Calculated properties

GGA-PBEsol run on beta-N4Si3(0001) slab [P6_3/m], 5.8 Å film finished: computed band gap = 2.30 eV; vs lab value: bulk N4Si3 (amorphous): band gap = 5.0 eV (stoichiometric)